Calculated properties

According to DFT-r2SCAN, Vac<sub>Bi</sub> (q = 0) in CaY<sub>4</sub>AgAlBi (space group Ima2) (Bi-rich) has an energy of formation of 3.9 eV.
According to DFT-r2SCAN, LiBeSb (space group P6<sub>3</sub>mc) has a bulk modulus of 58 GPa.
According to DFT (LDA), Ni3SnGe2 (space group P6/mmm) has a bulk modulus of 159 GPa.
At the DFT-r2SCAN level, NaNbO3 (space group P-1) shows a bulk modulus of 32 GPa. Experimentally, NaNbO3 (Pbcm) has a bulk modulus of 157.5 GPa (298 K).